Calculated properties

According to HSE06 hybrid DFT, the (110) surface of HfWO4 (I41md) (7.2 Å film) has a calculated Eg of 0.63 eV.